Computed values

With LAK with a full core hole on r2SCAN geometries, we obtain for an O atom (neighbours Zn at 2.06 Å (which has 4 O), In at 2.11 Å (5 O), In at 2.15 Å (5 O), In at 2.24 Å (6 O); 2.32 Å from the defect) at an O vacancy (charge +2; the missing O was bonded to 2 In, 1 Ga and 1 Zn; nearest metals In at 2.3 Å, In at 2.3 Å, Zn at 2.5 Å, Ga at 2.9 Å and Ga at 3.2 Å) in InGaZnO₄ with an amorphous structure (broadened by 1 eV, energy scale aligned to the experimental peak of ZnO) (remark: not checked against measurements; a learned potential made the glass) an O K-edge absorption cross section at the 1st of 2 peaks of 1.19 Mb and an absolute height of the 2nd of 2 peaks in the oxygen K-edge absorption spectrum of 0.66 Mb.